Computed values

We ran rev-vdW-DF2//r²SCAN+rVV10 on Mo(CO)6 adsorbed on a full inhibitor layer of benzenethiol (bound by PhSH → C6H5* + S* + ½ H2; 2.0 per nm²), less one molecule per cell, on clean (110) facet of W (supercell area of 1.48 nm²) (remark: not checked against measurements) and found that its molecular ΔE_ads (negative for binding) is -0.49 eV. When the etch step (*Ge)3GeCl + Cl2(g) → (*Ge)2GeCl2 + *GeCl (Cl2 breaking the Ge-Ge back bond) on Ge(111), with one Cl on each top Ge atom (1.25 nm² cell) is calculated with rev-vdW-DF2//r²SCAN+rVV10 (remark: not checked against measurements; an adsorbed atom ends beneath the surface), the lowest reaction energy found among the sites, separated reactants to product is 0.16 eV. When an As-on-Li substitution (As_Li) in ferroelectric LiTaO3 is calculated with DD-RSH-CAM (remark: this charge state isn't settled), the minimum As–O interatomic distance in charge state +4 is 1.80 Å, the As dopant offset from the lattice site at q = +4 is 0.29 Å, the minimum As–O interatomic distance in charge state +2 is 1.88 Å and the As dopant offset from the lattice site at q = +2 is 0.29 Å. When a Si-on-In substitution next to an O interstitial (Si_In–O_i) in bixbyite In2O3 (charge +2, spin 1/2, on the In site with 6 O at a mean 2.19 Å, about C1 symmetry, nucleus: In with 6 O at 2.11 to 2.21 Å, 2.6 Å from the atom with the most spin) is calculated with HSE06 (remark: the isotropic part lacks core polarization), the smallest-magnitude principal component of the indium-115 hyperfine interaction is -17.9 MHz, the intermediate-magnitude principal value of the ¹¹⁵In hyperfine tensor is -18.5 MHz and the principal ¹¹⁵In hyperfine coupling constant of largest magnitude is -20.0 MHz. We ran detailed balance with unit sticking on r²SCAN+rVV10//rev-vdW-DF2 on I2* on Si-terminated IrSi(011) (setting with b < a < c) (remark: the same calculation in rev-vdW-DF2 missed its lab check on binding energies; some starts fell apart, so it may be short-lived) and found that its base-10 logarithm of the desorption rate constant in s⁻¹ at 200 °C is 2.0, its base-10 logarithm of the desorption rate constant in s⁻¹ at 300 °C is 4.3 and its base-10 logarithm of the desorption rate constant in s⁻¹ at 400 °C is 5.9. When oxygen vacancy near the SiO2/GaN(1-100) interface (4.3 Å from interface 2 in a-SiO2, coordinated by 2 Si) is calculated with HSE06 (remark: one site in one model; a metastable level; this method missed its lab check), the energy of the +1/0 transition level relative to the valence-band edge of GaN is 1.82 eV, the trap level (+1/0) below EC of GaN is 1.39 eV, the Fermi level above the amorphous SiO2 VBM at which charge states +1 and 0 have equal formation energy is 2.96 eV and the depth of the (+1/0) defect level below the conduction band edge of amorphous SiO2 is 4.51 eV. We ran optB88-vdW//r²SCAN+rVV10 on HfI4 adsorbed on a full inhibitor layer of (dimethylamino)trimethylsilane (bound by SiMe3(NMe2) + H* → SiC3H9* + C2H7N; 2.8 per nm²) on amorphous SiO2 with 4.1 OH per nm² (1.45 nm² cell) (remark: not checked against measurements; one patch of a glass that a learned potential made; the slab has a lower form) and found that its molecular ΔE_ads (negative for binding) is -0.63 eV. When gaseous MoCl2I (name: dichloroiodomolybdenum) is calculated with ωB97M-V//ωB97X-D3(BJ), the Mo 4d weight in the hole orbital created by vertical ionization is 54 %, the I 5p weight in the hole orbital created by vertical ionization is 38 %, the Cl 3p weight in the hole orbital created by vertical ionization is 7 % and the root-mean-square (RMS) radius of the orbital from which the electron is removed in vertical ionization is 1.9 Å. When the Pt adatom on Al-terminated fluorite PtAl2(111) (ideal cut, lowest-energy termination) is calculated with PBEsol + transition-state theory with r²SCAN vibrations (remark: the same calculation in r2SCAN missed its lab check on pure metals' adatoms; a lower form of the defect may exist), the log10 of the defect diffusion coefficient in cm²/s at 300 °C is -17.7, the decimal logarithm of the thickness-weighted surface mass diffusivity δD in cm³/s at 100 °C in the stoichiometric crystal is -50.1, the decimal logarithm of the thickness-weighted surface mass diffusivity δD in cm³/s at 300 °C in the stoichiometric crystal is -35.8 and the decimal logarithm of the thickness-weighted surface mass diffusivity δD in cm³/s at 400 °C in the stoichiometric crystal is -31.8. We ran RPBE//rev-vdW-DF2 on Al(C2H5)3* → Al(C2H5)2* + C2H5* on acac-precovered, Al-terminated θ-CuAl2(001) (1.1 acac/nm²) (1.83 nm² cell, acac: acetylacetonate) (remark: the surface itself rearranges; it may split as it lands) and found that its forward activation barrier from the adsorbed reactant is 0.27 eV. When AlH2Cl(ads) → AlH2(ads) + Cl(ads) on Al-terminated γ-TiAl(110) is calculated with harmonic transition-state theory on rev-vdW-DF2 (remark: this method missed its lab check on barriers; a bond is so stretched that an adsorbate may be little more than its pieces), the log10 of the forward rate coefficient in s⁻¹ at 200 °C is 7.1, the log10 of the forward rate coefficient in s⁻¹ at 300 °C is 8.1 and the log10 of the forward rate coefficient in s⁻¹ at 400 °C is 8.8. We ran PBEsol on HSE06 geometries on an O-on-C substitution next to an O-on-C substitution (O_C–O_C) in 4H-SiC (4H polytype, charge +1, spin 1/2, on the hexagonal site of C and the hexagonal site of C, about C1 symmetry, nucleus: C with 4 Si at 1.87 to 1.89 Å, 1.87 Å from the atom with the most spin) (remark: this charge is never the stable one) and found that its isotropic ¹³C hyperfine coupling constant is 27.6 MHz, its dipolar ¹³C hyperfine coupling constant T (A∥ = a_iso + 2T) is 5.27 MHz and its atomic spin population (Voronoi partitioning) is 0.063 electrons. When the etch step *HfBr3 + HBr(g) → *HfBr3-Br + H (on 1 O) (HBr splitting its H-Br bond; once the site has reacted with 3 HBr) on bare amorphous HfO2 surface (cell area 1.19 nm²) is calculated with ωB97M-V//r²SCAN+rVV10 (remark: not checked against measurements; a higher saddle may lie on the way; a lower path may exist; a surface atom is also pulled from its site; one patch of a glass that a learned potential made; the saddle covers only a later part of the step; the saddle may be that of another motion), the activation energy from the initial state is 0.00 eV, the transition-state energy vs. reactants at infinite separation is -0.68 eV and the max_(i<j) (Ej − Ei) along the reaction path is 0.00 eV. When perovskite-type SrTiO3 in which barium replaces 1 of the strontium atoms in 4 formula units (monodomain P4mm phase under -1% (001) epitaxial strain, pseudocubic axes chosen so that a ≤ b, 0 K, lattice vectors fixed) is calculated with PBEsol (remark: the same calculation in r2SCAN+rVV10 missed its lab check; for one orientation of the dopants; the cell is polar, so this may be a frozen ferroelectric's response; its symmetry isn't settled; omits the quantum motion that keeps real SrTiO3 non-polar), the mean zero-frequency dielectric permittivity ε(0) is 246, the zero-frequency dielectric constant for E ⊥ film plane is 53.9, the static dielectric constant along a is 342, the total (electronic + ionic) dielectric constant along b is 342 and the static relative permittivity along the c axis is 53.9. When the RP-type layered perovskite Ca4Hf3O10 (P21/c, fully optimized at zero pressure, axes referred to the Ruddlesden-Popper aristotype, a ≤ b) is calculated with PBEsol on r²SCAN+rVV10 geometries (remark: not checked against measurements; the Ruddlesden-Popper cell can't hold tilts that may lower it), the avg. Ca Born effective charge (BEC, aa component) is 2.37 e, the mean calcium dynamical effective charge along the b axis is 2.37 e, the average Born effective charge of Ca along the c axis is 2.47 e, the avg. Hf Born effective charge (BEC, aa component) is 5.57 e, the mean hafnium dynamical effective charge along the b axis is 5.57 e and the average Born effective charge of Hf along the c axis is 5.23 e. When a Ta-on-Ga substitution (Ta_Ga) in CuAu-I Ga0.5Al0.5As (alloy with ordered site occupancies, growth conditions best suited to forming the defect, μ_Ta − μ_Ta(elemental) = -0.93 eV, μ_Ga − μ_Ga(elemental) = -0.57 eV) is calculated with r²SCAN with HSE06 band edges (remark: the defect may not keep this charge in a larger cell; not checked against measurements), the defect formation energy at the valence band maximum (q = -2) is 7.37 eV. When the recoil ejection of AlF from the surface of fluorinated α-Al2O3(0001), with 5.1 terminal F and 5.1 bridging F per nm² (kick along the outward normal to the group AlF as a whole, which has 2 Al-O and 1 Al-F bonds to the surface and whose Al lies 1.61 Å below the highest atom, 1.37 nm² cell at 0 K, one trajectory after a recoil of 14.15 eV) is calculated with r²SCAN molecular dynamics, the force on the AlF group directed back towards the surface at 7.04 fs is 6.14 eV/Å, the force on the AlF group directed back towards the surface at 14.48 fs is 7.39 eV/Å, the force on the AlF group directed back towards the surface at 23.37 fs is 6.68 eV/Å, the force on the AlF group directed back towards the surface at 37.62 fs is 1.52 eV/Å, the force on the AlF group directed back towards the surface at 50.63 fs is 1.06 eV/Å and the force on the AlF group directed back towards the surface at 66.79 fs is 0.35 eV/Å. We ran r2SCAN on an O atom (neighbours Ga at 1.90 Å (which has 4 O), Ga at 1.91 Å (3 O), Zn at 2.05 Å (4 O), Zn at 2.30 Å (5 O); 2.41 Å from the defect) at an O vacancy (charge +1; the missing O was bonded to 2 Ga and 1 Zn; nearest metals Ga at 1.6 Å, Ga at 1.8 Å, Zn at 2.5 Å, Ga at 3.0 Å and Zn at 3.3 Å) in a-GaZnO (Ga:Zn = 1:1) (remark: not checked against measurements; a learned potential made the glass; this form is never the stable one in HSE06) and found that its isotropic hyperfine interaction constant of the ¹⁷O nucleus is -74.9 MHz, its ¹⁷O HFC tensor principal value of least magnitude is -65.0 MHz, its ¹⁷O HFC tensor principal value of intermediate magnitude is -65.2 MHz and its principal ¹⁷O hyperfine coupling constant of largest magnitude is -94.3 MHz. We ran DD-PBE0 on HSE06 geometries on a Ge-on-N substitution (Ge_N) in wurtzite AlN (charge 0, spin 1/2, about C1 symmetry, nucleus: Al with 3 N at 1.87 to 1.89 Å and 1 Ge at 2.24 Å, 2.24 Å from the atom with the most spin) and found that its ²⁷Al quadrupolar coupling constant is 1.76 MHz and its atomic spin population (Voronoi partitioning) is 0.018 electrons. We ran r2SCAN on off-center substitutional Cl at the Ni site in Ni5Al3 (space group Cmmm) (Ni at 4h, with b > a) and found that its ΔV_rel, 192-site supercell is 11.5 Å^3, its nearest defect atom–Ni distance is 2.12 Å and its off-center displacement of the Cl defect atom is 0.81 Å. When polar o-phase ZrO2 (Pca2_1) doped with Sc on 6.25% of cation sites, with 1.56% of the O sites vacant for charge compensation and a further 1.56% vacant uncompensated (fully relaxed Zr30Sc2O62 supercell, one special quasi-random structure) is calculated with HSE06 (remark: not checked against measurements), the bulk modulus K (VRH) is 204 GPa and the arithmetic mean of the Voigt and Reuss shear moduli is 100 GPa. When the aqueous cleavage of the Ge-O bond of Ge(GeH3)3-OH (a cluster model of germanium) by H2O2 (keeping its O-O bond) (microsolvated by 3 extra waters, 1 mol/L etchant, associative route) is calculated with ωB97M-V/C-PCM//B3LYP-D4 (remark: this method missed its lab check), the Gibbs free energy barrier at 25 °C (largest rise from the reactants or any preceding minimum) is 113.5 kJ mol⁻¹ and the common logarithm of the transition-state theory (TST) rate per bond per second in 1 molar etchant at 25 °C is -7.1. We ran ωB97M-V//PBE0-D3(BJ) on the gas-phase reaction Al(CH3CH(CH2)CH3)2Cl → Al(CH3CH(CH2)CH3)(CH3)Cl + CH3CHCH2 (remark: this method missed its lab check on main-group barriers) and found that its Eyring activation enthalpy at 298 K (single step) is 149.1 kJ mol⁻¹. We ran PBEsol on an anatase TiO2 supercell of 8 formula units with 2 Ti replaced by Al and 1 O vacancy (lowest arrangement found, (001) film at -2% biaxial strain, space group P-1, the ideal anatase cell's axes a ≤ b, single domain at 0 K and fixed strain) (remark: the same calculation in r2SCAN+rVV10 missed its lab check; the anatase cell is partly reconstructed; functionals give different forms of the anatase cell; its symmetry isn't settled) and found that its lowest principal static dielectric constant is 14.9, its intermediate principal static dielectric constant is 19.5 and its static dielectric constant εs (largest principal component) is 22.8. We ran r²SCAN+rVV10 on a KNbO3(001) thin-film capacitor (polar tetragonal P4mm phase) with Co-terminated CoAl(001) electrodes at zero bias (short circuit) (monodomain ferroelectric of 17 cation planes with KO terminations, CsCl-type CoAl epitaxially strained to it, atomically sharp interfaces) (remark: not checked against measurements; carriers spilled into the film in r2SCAN+rVV10, so barriers and fields reflect a pinned band edge, not the interface) and found that its out-of-plane polarization of the mid-film structure, evaluated at zero field is 27.3 μC cm⁻². When the elementary step SiCl* → Cl* + Si* on the (111) surface of NiSi terminated by both Ni and Si is calculated with optB88-vdW//rev-vdW-DF2 (remark: the same calculation in rev-vdW-DF2 missed its lab check), the forward activation barrier from the adsorbed reactant is 0.72 eV. We ran HSE06 ΔSCF on r²SCAN geometries on an O atom (neighbours Ga at 1.91 Å (which has 4 O), In at 1.99 Å (4 O), In at 2.04 Å (5 O); 2.8 Å from the defect) at an O vacancy holding one H (charge +1; as H on metal; the missing O was bonded to 2 In and 1 Ga; nearest metals Ga at 1.8 Å, In at 2.3 Å, In at 2.7 Å, Zn at 3.2 Å and In at 3.5 Å) in amorphous InGaZnO4 with a low mass density of 4.75 g cm⁻³ (remark: not checked against measurements; a learned potential made the glass; without the cell's charged background, about 0.2 eV higher per unit of positive charge) and found that its oxygen 1s core-level binding energy minus its mean value in the film without defects is 0.37 eV. We ran ωB97M-V/SMD//B3LYP-D4 on the aqueous cleavage of the Si-O bond of Si(CH3)2F-OSiH3 (a cluster model of a low-k organosilicate) by F⁻ (3 further explicit waters, etchant at 1 mol/L, associative path) (remark: this method missed its lab check) and found that its relative Gibbs energy of the pre-reactive complex (25 °C, separated reactants as zero) is 40.3 kJ mol⁻¹, its ΔG‡(TS1) vs. separated reactants (Si–F formation, 25 °C) is 47.7 kJ mol⁻¹, its Gibbs free energy of the intermediate (adduct) relative to the separated reactants at 25 °C is 35.3 kJ mol⁻¹, its Gibbs energy at 25 °C of the second transition state, where the silicon–oxygen bond breaks, referenced to infinitely separated reactants is 72.0 kJ mol⁻¹ and its ΔGPC relative to isolated reactants (T = 25 °C) is 47.2 kJ mol⁻¹. We ran rev-vdW-DF2//r²SCAN+rVV10 on the reaction Cu* + en(g) → Cu(en)* (en = ethylenediamine) at a top Cu atom (originally bonded to 4 Cl) on (001) surface of CuCl2 (cell area 1.67 nm²) (remark: not checked against measurements; a lower magnetic state may exist; its electronic state is in doubt) and found that its reaction energy for uptake of the ligand is -1.44 eV. When Ca-Ti codoped zincblende AlN with 16.7% and 16.7% of the cations replaced, respectively (fully relaxed Al32Ca8Ti8N48 supercell, one special quasi-random structure) is calculated with r²SCAN+rVV10, the effective coordination number around N is 3.5 and the average bond length of N is 1.922 Å. We ran scalar-relativistic ωB97M-V on an isolated Mg⁰–Tl⁰ atom pair (ΔE = E_pair − ΣE_atom, lowest electronic state identified) (remark: not checked against measurements; lacks spin-orbit coupling, which matters here) and found that its V(r = 1.5 Å) is 17.81 eV, its V(r = 1.6 Å) is 12.64 eV, its V(r = 1.8 Å) is 6.349 eV, its V(r = 2 Å) is 3.089 eV, its V(r = 2.2 Å) is 1.374 eV and its V(r = 2.4 Å) is 0.480 eV. We ran RPBE//rev-vdW-DF2 on CO adsorbed on the Si-terminated NiSi2(111) surface (remark: the same calculation in rev-vdW-DF2 missed its lab check) and found that its ΔE_ads (negative for stable adsorption) is 0.03 eV and its formation energy w.r.t. CH4(g) + H2O(g) + H2(g) is 2.75 eV.